First-principles data

| Crystal | System | Method | Remark | log10 of the ratio of the uptake rate on Ru(0001) to that on HfO2 at 250 °C | log10 of the ratio of the uptake rate on Ru(0001) to that on HfO2 at 350 °C |
|---|---|---|---|---|---|
| bare Ru(0001) versus amorphous HfO2 with 6.7 OH per nm² | initial uptake of (2,4-dimethylpentadienyl)(ethylcyclopentadienyl)ruthenium with no inhibitor, precursor at 10 Pa | transition-state theory on optB88-vdW//r2SCAN+rVV10 (no better than guessing on published processes) | r2SCAN+rVV10 missed its lab check on sticking probabilities; first steps on ideal surfaces, not a film's selectivity; one patch of a glass that a learned potential made; this approach missed its lab check on selectivity; uptake on Ru(0001) may be too high | 4.3 | 4.6 |